According to r²SCAN+rVV10, Re incorporated on the Mg sublattice (Re_{Mg}) in ordered Mg₀.₅Zn₀.₅Se (P4̄m2, no. 115) (atomically ordered alloy) (remark: the spin is unsure) has a unpaired electrons (charge +3) of 2, a unpaired electrons (charge +2) of 1, a unpaired electrons (charge +1) of 0.0, a unpaired electrons (charge 0) of 1, a local moment on the Re atom (charge +3, in its PAW sphere) of 1.41 μB and a local moment on the Re atom (charge +2, in its PAW sphere) of 0.75 μB.
At the r2SCAN level, Rh incorporated on the Al sublattice (Rh_{Al}) in rhombohedral perovskite LaAlO₃ (remark: the spin is unsure) shows a unpaired electrons (charge +2) of 2, a unpaired electrons (charge +1) of 1, a unpaired electrons (charge 0) of 0.0 and a unpaired electrons (charge -1) of 1.
According to r2SCAN, Ti incorporated on the Ga sublattice (Ti_{Ga}) in luzonite Ga₀.₇₅Al₀.₂₅As (atomically ordered alloy) (remark: the spin is unsure) has a unpaired electrons (charge +1) of 0.0, a unpaired electrons (charge 0) of 1, a unpaired electrons (charge -1) of 2, a local moment on the Ti atom (charge 0, in its PAW sphere) of 0.87 μB and a local moment on the Ti atom (charge -1, in its PAW sphere) of 1.46 μB.
At the r²SCAN+rVV10 level, interstitial P in Mg3CdTe4 (P-43m) (an ordered alloy) (remark: a lower state may be missing; the guest may have taken a host atom's site) shows a unpaired electrons (charge +3) of 0.0.
At the r²SCAN+rVV10 level, Zr on Al's site in GaAlSb2 (P-4m2) (an ordered alloy) shows a unpaired electrons (charge +1) of 0.0, a unpaired electrons (charge 0) of 1 and a local moment on the Zr atom (charge 0, in its PAW sphere) of 0.53 μB.
According to r2SCAN, the Ru interstitial (Ruᵢ) in ordered Ga₀.₇₅Al₀.₂₅P (P4̄3m, no. 215) (atomically ordered alloy) (remark: the spin is unsure; a lower state may be missing) has a unpaired electrons (charge +2) of 0.0, a unpaired electrons (charge +1) of 1, a unpaired electrons (charge 0) of 2, a unpaired electrons (charge -1) of 1, a unpaired electrons (charge -2) of 0.0 and a local moment on the Ru atom (charge +1, in its PAW sphere) of 0.72 μB.
At the r2SCAN level, Re on Ga's site in GaAl7N8 (Cm) (an ordered alloy) (remark: the spin is unsure) shows a unpaired electrons (charge -2) of 0.0, a local moment on the Re atom (charge +3, in its PAW sphere) of 0.74 μB, a local moment on the Re atom (charge +2, in its PAW sphere) of 1.52 μB, a local moment on the Re atom (charge +1, in its PAW sphere) of 0.80 μB and a local moment on the Re atom (charge -1, in its PAW sphere) of 3.35 μB.
At the r²SCAN+rVV10 level, the Ti interstitial (Tiᵢ) in stibnite Sb₂S₃ (Pnma, no. 62) (remark: the spin is unsure; a lower state may be missing; the guest may have taken a host atom's site) shows a unpaired electrons (charge 0) of 0.0 and a unpaired electrons (charge -2) of 0.0.
At the r2SCAN level, Ce incorporated on the Ga sublattice (Ce_{Ga}) in ordered Ga₀.₂₅Al₀.₇₅P (P4̄3m, no. 215) (atomically ordered alloy) shows a unpaired electrons (charge +1) of 0.0, a unpaired electrons (charge 0) of 1 and a local moment on the Ce atom (charge 0, in its PAW sphere) of 0.94 μB.
According to r2SCAN, Sb incorporated on the Zn sublattice (Sb_{Zn}) in ordered Mg₀.₁₂₅Zn₀.₈₇₅Se (F4̄3m, no. 216) (ordered alloy, Wyckoff position 4b, coordinated by 4 Se at an average distance of 2.47 Å) has a unpaired electrons (charge +2) of 1, a unpaired electrons (charge +1) of 0.0, a unpaired electrons (charge 0) of 1, a unpaired electrons (charge -1) of 0.0, a local moment on the Sb atom (charge +2, in its PAW sphere) of 0.09 μB and a local moment on the Sb atom (charge 0, in its PAW sphere) of 0.31 μB.
At the r2SCAN level, Cu incorporated on the Zr sublattice (Cu_{Zr}) in ordered Hf₀.₅Zr₀.₅O₂ (Cmmm, no. 65) (remark: the spin is unsure) shows a unpaired electrons (charge +3) of 0.0, a unpaired electrons (charge +2) of 1, a unpaired electrons (charge -1) of 2, a unpaired electrons (charge -2) of 1, a unpaired electrons (charge -3) of 0.0 and a local moment on the Cu atom (charge +2, in its PAW sphere) of 0.63 μB.
According to r2SCAN, the W interstitial (Wᵢ) in cubic Sc₂O₃ (Ia3̄, no. 206) (remark: the spin is unsure; a lower state may be missing) has a unpaired electrons (charge +6) of 0.0, a unpaired electrons (charge +5) of 1, a unpaired electrons (charge +4) of 2, a unpaired electrons (charge +3) of 3, a unpaired electrons (charge +1) of 1 and a unpaired electrons (charge 0) of 0.0.
At the r2SCAN level, Ce substituting for Ge in GeSi<sub>3</sub> (P-4m2) (chemically ordered alloy) (remark: the spin is unsure) shows a unpaired electrons (charge +1) of 1, a unpaired electrons (charge -1) of 1, a local moment on the Ce atom (charge +1, in its PAW sphere) of 0.92 μB and a local moment on the Ce atom (charge -1, in its PAW sphere) of 0.92 μB.
According to r2SCAN, Mo incorporated on the Al sublattice (Mo_{Al}) in ordered Ga₀.₈₇₅Al₀.₁₂₅As (F4̄3m, no. 216) (atomically ordered alloy) (remark: the spin is unsure) has a unpaired electrons (charge +1) of 2, a unpaired electrons (charge -1) of 0.0 and a local moment on the Mo atom (charge +1, in its PAW sphere) of 1.69 μB.
According to r2SCAN, interstitial W in cubic La2O3 (Ia-3) (remark: the spin is unsure; a lower state may be missing) has a unpaired electrons (charge 0) of 0.0, a local moment on the W atom (charge +5, in its PAW sphere) of 0.69 μB, a local moment on the W atom (charge +4, in its PAW sphere) of 1.36 μB, a local moment on the W atom (charge +3, in its PAW sphere) of 2.14 μB, a local moment on the W atom (charge +2, in its PAW sphere) of 1.45 μB and a local moment on the W atom (charge +1, in its PAW sphere) of 0.68 μB.
According to r2SCAN, the Ta interstitial (Taᵢ) in zircon (ZrSiO₄) (remark: the spin is unsure; a lower state may be missing) has a unpaired electrons (charge -3) of 0.0.
According to r2SCAN, Be incorporated on the Si sublattice (Be_{Si}) in zircon-type HfSiO₄ (remark: the spin is unsure) has a unpaired electrons (charge -1) of 1 and a unpaired electrons (charge -2) of 0.0.
According to r2SCAN, the Mn interstitial (Mnᵢ) in α-AlF₃ (remark: a lower state may be missing; the guest may have taken a host atom's site) has a unpaired electrons (charge +4) of 3, a unpaired electrons (charge +3) of 4, a unpaired electrons (charge -1) of 4, a local moment on the Mn atom (charge +4, in its PAW sphere) of 2.82 μB, a local moment on the Mn atom (charge +3, in its PAW sphere) of 3.73 μB and a local moment on the Mn atom (charge -1, in its PAW sphere) of 3.76 μB.
At the r2SCAN level, Ba incorporated on the Y sublattice (Ba_{Y}) in YAl₃N₄ (Cm, no. 8) (atomically ordered alloy) shows a unpaired electrons (charge +1) of 0.0, a unpaired electrons (charge 0) of 1, a unpaired electrons (charge -1) of 0.0 and a local moment on the Ba atom (charge 0, in its PAW sphere) of 0.08 μB.
According to r2SCAN, Nb incorporated on the Be sublattice (Nb_{Be}) in wurtzite BeO (P6₃mc, no. 186) (remark: the spin is unsure) has a unpaired electrons (charge +3) of 0.0, a unpaired electrons (charge +2) of 1, a unpaired electrons (charge +1) of 2, a unpaired electrons (charge -1) of 0.0, a unpaired electrons (charge -2) of 1 and a unpaired electrons (charge -3) of 0.0.
According to r2SCAN, B incorporated on the N sublattice (B_{N}) in orthorhombic Ta₃N₅ (Wyckoff 4c, CN = 4 (Ta), d_avg = 2.14 Å) (remark: a lower state may be missing) has a unpaired electrons (charge +4) of 0.0.
According to r2SCAN, Fe incorporated on the Zn sublattice (Fe_{Zn}) in ordered Mg₀.₂₅Zn₀.₇₅Se (P4̄3m, no. 215) (atomically ordered alloy) has a unpaired electrons (charge +1) of 5, a unpaired electrons (charge 0) of 4, a local moment on the Fe atom (charge +1, in its PAW sphere) of 3.74 μB and a local moment on the Fe atom (charge 0, in its PAW sphere) of 3.45 μB.
At the r2SCAN level, Pb incorporated on the Al sublattice (Pb_{Al}) in ordered AlSb₀.₁₂₅As₀.₈₇₅ (F4̄3m, no. 216) (ordered alloy, 16e site, 4 As neighbours at a mean 2.48 Å) shows a unpaired electrons (charge +1) of 0.0, a unpaired electrons (charge 0) of 1, a unpaired electrons (charge -1) of 0.0 and a local moment on the Pb atom (charge 0, in its PAW sphere) of 0.10 μB.
At the r2SCAN level, Ge incorporated on the S sublattice (Ge_{S}) in ordered ZnSe₀.₂₅S₀.₇₅ (P4̄3m, no. 215) (atomically ordered alloy) (remark: the spin is unsure) shows a unpaired electrons (charge +4) of 0.0, a unpaired electrons (charge 0) of 2, a unpaired electrons (charge -1) of 1, a unpaired electrons (charge -2) of 0.0, a local moment on the Ge atom (charge 0, in its PAW sphere) of 0.54 μB and a local moment on the Ge atom (charge -1, in its PAW sphere) of 0.26 μB.